Computed values

Σ29 (423)[11-2] symmetric tilt grain boundary in fcc Ir / r²SCAN / minimum Ir–Ir separation 2.51 Å